When Ga4SnS7 [Pmn21, #31] is calculated with r2SCAN, the dNN(Ga–S) is 2.21 Å and the dNN(Sn–S) is 2.66 Å. We ran r²SCAN+rVV10 on C6H6CuIN2O [P21/c, #14] and found that its dNN(Cu–I) is 2.60 Å. We ran r2SCAN on LaGaAl [P-6m2, #187] and found that its dNN(Ga–Al) is 2.52 Å and its dNN(La–Ga) is 3.38 Å. When Ca2AgNpO6 [C2/m] is calculated with r2SCAN, the dNN(Np–O) is 1.94 Å, the dNN(Ag–O) is 2.14 Å and the dNN(Ca–O) is 2.28 Å. We ran r²SCAN+rVV10 on C20H22O4 [C2, #5] and found that its dNN(C–H) is 1.08 Å, its dNN(C–O) is 1.22 Å and its C–C nearest-neighbor distance is 1.34 Å. When La3Ni2PtSn3 [P-62m] is calculated with r2SCAN, the dNN(Pt–Sn) is 2.84 Å, the dNN(Ni–Sn) is 2.85 Å and the dNN(La–Ni) is 3.08 Å. When Ba2Sr3In6 [P-6m2, #187] is calculated with r2SCAN, the In–In nearest-neighbor distance is 2.98 Å, the dNN(Sr–In) is 3.33 Å and the dNN(Ba–In) is 3.77 Å. When β-Na2MnP2O7 is calculated with r²SCAN+U, the dNN(P–O) is 1.51 Å, the dNN(Mn–O) is 2.08 Å and the dNN(Na–O) is 2.21 Å. We ran r2SCAN on Sr2RhPt3Ge4 [P-4m2, #115] and found that its dNN(Pt–Ge) is 2.53 Å, its dNN(Rh–Ge) is 2.53 Å and its dNN(Sr–Pt) is 3.30 Å. When MnCuAu2 [I4/mmm, #139] is calculated with r2SCAN, the dNN(Cu–Au) is 2.74 Å and the dNN(Mn–Au) is 2.74 Å. We ran r2SCAN on Sr2Ir3PtSb4 [P-4m2] and found that its dNN(Ir–Sb) is 2.61 Å, its dNN(Pt–Sb) is 2.68 Å and its dNN(Sr–Ir) is 3.47 Å. We ran r2SCAN on SrCa2WN4 [Pmn21, #31] and found that its dNN(W–N) is 1.85 Å, its dNN(Ca–N) is 2.28 Å and its dNN(Sr–N) is 2.43 Å. We ran r2SCAN on LaAgAl3 [Cmcm] and found that its dNN(Ag–Al) is 2.54 Å and its dNN(La–Al) is 3.27 Å. We ran r2SCAN on CaAuAs [P63/mmc, #194] and found that its dNN(Au–As) is 2.55 Å and its dNN(Ca–As) is 3.23 Å. When CoPt2 [Immm, #71] is calculated with r2SCAN, the Pt–Pt nearest-neighbor distance is 2.66 Å and the dNN(Co–Pt) is 2.68 Å. When Ag4BrCl2F [Pmn21, #31] is calculated with r²SCAN+rVV10, the dNN(Ag–F) is 2.29 Å, the dNN(Ag–Cl) is 2.42 Å and the dNN(Ag–Br) is 2.70 Å. When Pd2AuZn [I4/mmm, #139] is calculated with r2SCAN, the dNN(Pd–Au) is 2.73 Å and the dNN(Pd–Zn) is 2.73 Å. We ran r²SCAN+U on La3CoO7 [Cmcm, #63] and found that its dNN(Co–O) is 1.86 Å and its dNN(La–O) is 2.30 Å. When K2LaCeTe4 [P2/m, #10] is calculated with r²SCAN+rVV10, the dNN(Ce–Te) is 3.21 Å, the dNN(La–Te) is 3.23 Å and the dNN(K–Te) is 3.51 Å. When FrMnInF6 [Imma, #74] is calculated with r²SCAN+U, the dNN(In–F) is 2.06 Å, the dNN(Mn–F) is 2.06 Å and the dNN(Fr–F) is 3.16 Å. When Li2PbMgCl6 [R3] is calculated with r2SCAN, the dNN(Li–Cl) is 2.45 Å, the dNN(Mg–Cl) is 2.52 Å and the dNN(Pb–Cl) is 2.84 Å. We ran r²SCAN+rVV10 on C36H30I2P2Pd [P-1] and found that its dNN(C–H) is 1.08 Å, its C–C nearest-neighbor distance is 1.39 Å, its dNN(C–P) is 1.81 Å, its dNN(Pd–P) is 2.36 Å and its dNN(Pd–I) is 2.63 Å. We ran r2SCAN on MgAu5Ge [P4/mmm, #123] and found that its dNN(Au–Ge) is 2.65 Å, its Au–Au nearest-neighbor distance is 2.89 Å and its dNN(Mg–Au) is 2.89 Å. We ran r2SCAN on A-type Eu2O3 [P-3m1] and found that its dNN(Eu–O) is 2.26 Å. We ran r2SCAN on BaSrSn6 [R-3m] and found that its Sn–Sn nearest-neighbor distance is 3.00 Å, its dNN(Sr–Sn) is 3.47 Å and its dNN(Ba–Sn) is 3.61 Å. When KNaBeF4 [P21/m, #11] is calculated with r2SCAN, the dNN(Be–F) is 1.53 Å, the dNN(Na–F) is 2.31 Å and the dNN(K–F) is 2.56 Å. When Cu3Ag5 [P4mm, #99] is calculated with r2SCAN, the Cu–Cu nearest-neighbor distance is 2.46 Å, the dNN(Cu–Ag) is 2.69 Å and the Ag–Ag nearest-neighbor distance is 2.86 Å. We ran r²SCAN+U+rVV10 on TiCl3 [C2/m, #12] and found that its dNN(Ti–Cl) is 2.38 Å. We ran r2SCAN on Sc2MgHf2 [R-3m] and found that its Hf–Hf nearest-neighbor distance is 3.12 Å, its dNN(Sc–Hf) is 3.19 Å and its Mg–Mg nearest-neighbor distance is 3.21 Å. We ran r²SCAN+rVV10 on C13H12F3IN2 [P-1, #2] and found that its dNN(C–H) is 1.08 Å, its dNN(C–F) is 1.33 Å, its dNN(C–N) is 1.34 Å, its C–C nearest-neighbor distance is 1.38 Å and its dNN(C–I) is 2.12 Å. When Ba3Fe2HfO8 [P-3m1, #164] is calculated with r²SCAN+U, the dNN(Fe–O) is 1.79 Å, the dNN(Hf–O) is 2.08 Å and the dNN(Ba–O) is 2.42 Å. When Ba3CaSb2O9 [P-3m1, #164] is calculated with r2SCAN, the dNN(Sb–O) is 1.93 Å, the dNN(Ca–O) is 2.25 Å and the dNN(Ba–O) is 2.90 Å.